Within r²SCAN+rVV10, Nd-substituted polar orthorhombic HfO2 with Nd on 6.25% of cation sites and 1.56% of the O sites vacant to compensate it ((001) layer under equibiaxial strain of -2%, one Hf30Nd2O63 special quasi-random cell, domain-wall-free switching through Pbcm with oxygen displaced across the cation layers) (remark: not checked against measurements) is found to have a switching barrier of 143.6 meV per formula unit, an energy of the reversed state relative to the start, with the dopants left in place of 4.5 meV per formula unit and a spontaneous polarization (half the charge switched along c) of 65.6 μC/cm².

Within a mean-field microkinetic model on optB88-vdW//rev-vdW-DF2 (worse than guessing on published processes), nickel thermal ALD on the Ni(111) surface by alternating Ni(CH2CHCH2)2 and N2H4 pulses (doses: 10 Pa for 2 s then 100 Pa for 10 s, with 5 s purges) (remark: this model missed its lab check; the model has no sink for the precursor's carbon, so any that stays limits growth; saturation is unsure, as dense layers rebuild the surface; no growth of Ni, with solid C favoured; that may be false, as this functional puts deposition too far uphill) is found to have a net Ni growth per cycle (100 °C) of 0.00 atoms/nm².

Within TASK, an As dangling bond backed by one each of Al, Ga and In, with an O atom added, near the interface of Al2O3 on As-terminated In0.5Ga0.5As(001) (0.8 Å from interface 2 on the In0.5Ga0.5As side, bottom As-terminated In0.5Ga0.5As(001) surface in contact with Al2O3) (remark: one site in one model; shallow levels aren't counted; a lower structure may be missing; the passivant also bonds to other atoms) is found to have a stable charge with the Fermi level at the VBM of In0.5Ga0.5As of 1 e and a stable charge with the Fermi level at the CBM of In0.5Ga0.5As of -1 e.

Within r²SCAN+rVV10, a surface O atom (bonded to 2 Hf; 0.7 Å below the adsorbate-free surface's top heavy atom) beside the adsorbed product of the step O-H* + O-MoO2Cl* → (O)2MoO2* + HCl (earlier: MoO2Cl2 binds at O-H and loses Cl as HCl) on HfO2(-111) (monoclinic, hydroxylated, 2.3 terminal OH nm⁻² + 2.3 bridging OH nm⁻²) (adsorbed at a surface density of 0.76 × 10¹⁴ per cm²) (remark: the product may have lower forms) is found to have a shortest bond length O-Hf of 1.96 Å and a longest bond length O-Hf of 1.97 Å.

the reaction Ir(MeCp)(cod)* → Ir(cod)* + (MeCp)* on Ir(211) precovered with 5.5 H per nm² (1.82 nm² cell, cod: 1,5-cyclooctadiene) was studied in RPBE//rev-vdW-DF2 (remark: it binds differently on the clean surface), where its energy of the transition state less that on the clean surface, both relative to the gas equals 1.03 eV.

the gas-phase ligand exchange SiH2I2 + AlI3 → SiHI3 + AlHI2 was studied in transition-state theory with Eckart tunneling on r²SCAN-D4//ωB97X-D3(BJ) (remark: not checked against measurements), where its log10 of the rate constant in cm³ molecule⁻¹ s⁻¹ (100 °C, high-pressure limit) equals -25.5, its log10 of the rate constant in cm³ molecule⁻¹ s⁻¹ (200 °C, high-pressure limit) equals -23.6, its log10 of the rate constant in cm³ molecule⁻¹ s⁻¹ (300 °C, high-pressure limit) equals -22.3 and its log10 of the rate constant in cm³ molecule⁻¹ s⁻¹ (400 °C, high-pressure limit) equals -21.4.

Within DFT-r2SCAN, antipolar orthorhombic (Pbca) Hf0.5Zr0.5O2 with Tm on 6.25% of the cation sites and compensating vacancies on 1.56% of the O sites (stress-free, one quasi-random Hf15Zr15Tm2O63 cell) (remark: not checked against measurements) is found to have a shortest edge of the pseudocubic cell of 5.040 Å, a middle edge of the pseudocubic cell of 5.106 Å and a longest edge of the pseudocubic cell of 5.259 Å.

Within DFT-r2SCAN, a Ga atom (neighbours O at 1.82, 1.83 and 1.90 Å; H at 1.57 Å; nearest metal In at 3.19 Å; 1.57 Å from the defect) at an O vacancy holding one H (charge -1; as H on metal; the missing O was bonded to 1 In and 2 Ga; nearest metals Ga at 1.8 Å, In at 2.4 Å, Ga at 2.8 Å, In at 3.4 Å and Ga at 3.5 Å) in amorphous InGaZnO_x (In/Ga/Zn molar ratio 3/2/1) (remark: not checked against measurements; a learned potential made the glass; it may ionize in a larger cell; metals trap two of the electrons, and in HSE06 such forms are almost never as stable as charge +1; without the cell's charged background, about 0.2 eV higher per unit of positive charge; with the core hole its sign may differ) is found to have an initial-state Ga 1s binding-energy shift (relative to its element's mean in the defect-free film) of -0.16 eV and an initial-state Ga 1s binding-energy shift (relative to the same atom without the defect) of 0.08 eV.

Within DFT-r2SCAN, an O atom (bonded to 1 In, 1 Ga and 2 Zn; to 1 In and 3 Zn without the defect; 1.72 Å from the defect) at an O vacancy (charge 0; the missing O was bonded to 2 Ga and 1 Zn; nearest metals Ga at 1.0 Å, Ga at 2.0 Å, Zn at 2.4 Å, Zn at 3.1 Å and Zn at 3.6 Å) in amorphous InGaZnO_x (In/Ga/Zn molar ratio 1/3/6) (remark: not checked against measurements; a learned potential made the glass; with the core hole its sign may differ) is found to have an initial-state O 1s binding-energy shift (relative to its element's mean in the defect-free film) of 0.33 eV and an initial-state O 1s binding-energy shift (relative to the same atom without the defect) of 0.63 eV.

P-doped layered hexagonal AlN, held flat, with P on 4.17% of anion sites (fully relaxed Al48P2N46 supercell) was studied in DFT (LDA) (remark: not checked against measurements), where its energy relative to the wurtzite phase equals 255.2 meV per formula unit.

the gas-phase reaction Nb(OH)3Cl2 + H2O → Nb(OH)4Cl + HCl was studied in r²SCAN-D4//ωB97X-D3(BJ) (remark: the same calculation in ωB97M-V missed its lab check on transition metals' reaction enthalpies), where its reaction enthalpy at 298 K equals 12.9 kJ/mol.

the dissociation of adsorbed TiF4 into adsorbed TiF3 and F on the Si/Ti-terminated Ti5Si3(0001) surface was studied in harmonic transition-state theory on rev-vdW-DF2 (remark: this method missed its lab check on barriers; the program warned about an electronic state; the saddle has no imaginary mode on a rigid slab), where its log10 of the forward rate constant in s⁻¹ (200 °C) equals 12.3, its log10 of the forward rate constant in s⁻¹ (300 °C) equals 12.3, its log10 of the forward rate constant in s⁻¹ (400 °C) equals 12.3 and its log10 of the backward rate constant in s⁻¹ (300 °C, per site at unit coverages) equals 1.6.

A C atom (in a molecule with no bond to the surface; bonded to H and 2 C; one of 5 alike) of intact adsorbed benzaldehyde on CH3-functionalized a-SiO2 with 4.1 Si-CH3 sites per nm² (adsorbed at a surface density of 0.69 × 10¹⁴ per cm²) was studied in HSE06 ΔSCF on r²SCAN+rVV10 geometries (remark: not checked against measurements; one small patch, and a learned potential made the glass; at best metastable, as a reacted form is lower), where its core-level C 1s binding-energy shift (relative to C bonded to H and 2 C in gaseous benzaldehyde, a mean over 5 such atoms) equals -1.07 eV.

Within ωB97M-V/C-PCM//B3LYP-D4, the Si(CH3)2(NH2)-NHSiH3 + 2 HF reaction (aqueous, Si-N cleavage, SiCN cluster model) (3 additional explicit water molecules, 1 M preassociated etchant, associative pathway) (remark: this method missed its lab check) is found to have a Gibbs energy of the reactant complex relative to the separated reactants (25 °C) of -15.8 kJ/mol, a Gibbs energy of the first transition state relative to the separated reactants (Si-F forms and H transfer, 25 °C) of 22.1 kJ/mol, a Gibbs energy of the first intermediate relative to the separated reactants (adduct, 25 °C) of -25.2 kJ/mol, a Gibbs energy of the second transition state relative to the separated reactants (2 H transfers, 25 °C) of -1.2 kJ/mol, a Gibbs energy of the second intermediate relative to the separated reactants (adduct, 25 °C) of -27.1 kJ/mol and a Gibbs energy of the third transition state relative to the separated reactants (Si-N breaks, 25 °C) of -4.9 kJ/mol.

substitutional Ru at the Ti site 3.1 Å below the Si/Ti-terminated TiSi(210) surface (axes b < c < a) was studied in rev-vdW-DF2, where its height of Ru above the clean surface's top atoms equals -3.12 Å, its displacement of Ru from the lattice site equals 0.14 Å, its distance from Ru to the nearest Si equals 2.48 Å, its distance from Ru to the nearest Ti equals 2.97 Å, its Bader charge of Ru equals -0.59 e and its largest displacement of a host atom equals 0.13 Å.

The point defect W_Hf in HfZrO4 (Pc) (polar orthorhombic phase, Hf and Zr in alternate (001) planes, charge +1, spin 1/2, about C1 symmetry, nucleus: W with 7 O at 1.93 to 2.21 Å, part of the defect and with the most spin) was studied in PBEsol on HSE06 geometries (remark: transition-metal guests' couplings missed their lab check; much of the isotropic part may be the PAW potential's error; the PAW potential made test molecules' isotropic parts too large; the orbital term is left out, and may be large; the isotropic part lacks core polarization), where its isotropic ¹⁸³W hyperfine coupling a equals -110 MHz.

Within DFT-r2SCAN, an O atom (bonded to 3 In and 1 Zn; 3.73 Å from the defect) at interstitial H (charge +1; as a hydroxyl; nearest metals Ga at 2.6 Å, In at 2.6 Å, In at 2.8 Å, In at 3.0 Å and In at 3.3 Å) in amorphous InGaZnO_x (In/Ga/Zn molar ratio 4/1/1) (remark: not checked against measurements; a learned potential made the glass; the structure isn't a minimum in HSE06; includes a lasting rearrangement of the glass; without the cell's charged background, about 0.2 eV higher per unit of positive charge; with the core hole its sign may differ) is found to have an initial-state O 1s binding-energy shift (relative to its element's mean in the defect-free film) of 0.53 eV and an initial-state O 1s binding-energy shift (relative to the same atom without the defect) of 0.15 eV.

The ligand transfer F* + Al(CH3)3 → CH3* + AlF(CH3)2, which hands CH3 to the added Al atom (originally bonded to 5 F; already with 1 CH3 in place of as many F) on α-AlF3(01-12) with one extra AlF3 formula unit (1.92 nm² surface cell) was studied in r²SCAN+rVV10, where its length of the new C-Al bond in the product equals 1.94 Å.

Within rev-vdW-DF2, the dissociation CH3* → CH2* + H* on the mixed Al/Sc-terminated Al3Sc(111) surface precovered with 8.6 CH3 per nm² (surface cell area 1.16 nm²) (remark: this method missed its lab check on clean surfaces' barriers) is found to have an activation barrier from the adsorbed reactant of 1.14 eV, a reverse activation barrier from the separately adsorbed products of 1.23 eV and an energy of the transition state less that on the clean surface, both relative to the gas of 0.88 eV.

2H-phase MoTe2 (P63/mmc) with 2.08% Sb-for-Te substitution (dopant concentration 5.4×10²⁰ cm⁻³) (bulk layered structure, periodically repeated neutral impurities, r2SCAN+rVV10 lattice of the pure host, spin-orbit coupling not included) was studied in HSE06 on r²SCAN+rVV10 geometries (remark: this method missed its lab check; the mass is rough, as the band is strongly mixed; the sampled k-points may miss some valleys), where its optical effective mass of the holes equals 0.976 m_e and its unscreened plasma energy equals 0.874 eV.

Within HISS, interstitial H in amorphous In-Ga-Sn oxide (In:Ga:Sn = 4:1:1) (mean over sites) (remark: a learned potential made the glass; not checked against measurements) is found to have a transition level below conduction band (+1/-1, counting only the hydride at -1) of -1.01 eV.

The recoil ejection of SiCl from the surface of Si0.5Ge0.5(100)-(2×1) with one H per dimer atom and 3.3 Cl per nm² substituted for H (outward normal recoil direction for the entire SiCl unit, held by 2 Si-Si and 1 Si-Ge bonds to the surface, Si 2.00 Å below the uppermost atom, 1.22 nm² slab at 0 K) was studied in DFT-r2SCAN (remark: Bader's method divides the host's own bonds unreliably), where its Bader charge of the kicked Si (before the kick) equals 0.69 e, its mean Bader charge of the Ge bonded to it (before the kick) equals 0.14 e and its mean Bader charge of the Si bonded to it (before the kick) equals 0.24 e.

The etch step CF4(g) → CF3 (near the surface, with no covalent bond to it) + F (on 3 Co) (CF4 breaking its C-F bond) on clean Co(0001) surface (0.84 nm² surface cell) was studied in rev-vdW-DF2//r²SCAN+rVV10 (remark: not checked against measurements), where its adsorption energy before reaction (negative if bound) equals -0.13 eV and its reaction energy (from the separated reactants to the product) equals 1.28 eV.

gaseous GeBrI3 (name: bromotriiodogermane) was studied in binary-encounter-Bethe (BEB) theory on G0W0 levels//ωB97X-D3(BJ) (remark: this method missed its lab check), where its peak total electron-impact ionization cross section equals 24.0 Å².

Within r²SCAN on HSE06 geometries, Mg on Si's site next to Ti on Si's site in β-Si3N4 (P63/m) (charge -1, spin 1/2, about C1 symmetry, nucleus: Si with 4 N at 1.73 to 1.74 Å, 3.33 Å from the atom with the most spin) is found to have a net spin on the atom (in its Voronoi cell) of 0.000 electrons.

An ordered monolayer of the amine C4H11N (R-NH2 → RNH2*, R = butyl) on adsorbate-free W2N(001) (tetragonal, β-Mo2N prototype) (coverage 3.64 molecules nm⁻², 2 per surface cell) was studied in rev-vdW-DF2 (remark: this kind of calculation missed its lab check; such changes were mostly too negative), where its change in work function on coating equals -2.05 eV.

Within binary-encounter-Bethe (BEB) theory on G0W0 levels//ωB97X-D3(BJ), gaseous SiHBr2 (name: dibromosilyl radical) (remark: not checked against measurements) is found to have a total electron-impact ionization cross section at 70 eV of 12.2 Å², a total electron-impact ionization cross section at 100 eV of 11.3 Å², a total electron-impact ionization cross section at 200 eV of 8.30 Å², a total electron-impact ionization cross section at 500 eV of 4.59 Å² and a total electron-impact ionization cross section at 1000 eV of 2.71 Å².

The point defect Sr_Zn in wurtzite ZnO (electrically neutral) was studied in DFT-PBEsol, where its distance from Sr to O (the 3 nearest O) equals 2.28 Å, its stretching force constant between Sr and O (the 3 nearest O) equals 7.1 eV/Å², its distance from Sr to O (the 4th nearest O) equals 2.33 Å and its stretching force constant between Sr and O (the 4th nearest O) equals 5.8 eV/Å².

Within r²SCAN+rVV10, a bilayer of H-MoSTe (S-Mo-Te from the bottom) on H-MoSTe (Te-Mo-S from the bottom) in AbA CbC stacking (stacking written from the bottom layer up, anion sites capitalized) (remark: not checked against measurements) is found to have a valence band maximum relative to the vacuum above (at Γ) of -3.781 eV, a share of the valence band maximum on layer 1 from the bottom of 50 %, a share of the valence band maximum on layer 2 from the bottom of 50 %, a conduction band minimum relative to the vacuum above (at K) of -3.445 eV, a share of the conduction band minimum on layer 1 from the bottom of 50 % and a share of the conduction band minimum on layer 2 from the bottom of 50 %.

CH2CH2OH adsorbed on Ru(0001) precovered with 1.9 (MeCp) per nm² (1.59 nm² cell) was studied in rev-vdW-DF2 (remark: this method missed its lab check on clean surfaces), where its formation energy (against CH4(g), H2O(g) and H2(g)) equals 1.46 eV.

The reaction Hf* + 4 F* + 3 H2(g) → HfH3F(g) + 3 HF(g) at the added Hf atom (originally bonded to 6 F) on HfF4(100) slab with one more HfF4 unit (1.52 nm² surface cell) was studied in HSE06-D3(BJ)//r²SCAN+rVV10 (remark: r2SCAN+rVV10 missed its lab check on which materials etch), where its overall reaction energy per atom removed equals 8.08 eV.

one carbon atom introduced into the amorphous W64B20N16 structure (in one cell, at the highest saddle of the easiest endless path, with nearby atoms B 1.68, W 2.02, W 2.08, W 2.22, W 2.35 Å away, without zero-point energy) was studied in DFT-r2SCAN (remark: not checked against measurements; a site's energy may be too low, if the glass itself settled; a most stable site has a host atom moved to another place, and a lower one may have been missed; for H in metallic glasses such barriers are mostly above the measured ones; a learned potential made the glass), where its activation energy of diffusion equals 2.97 eV.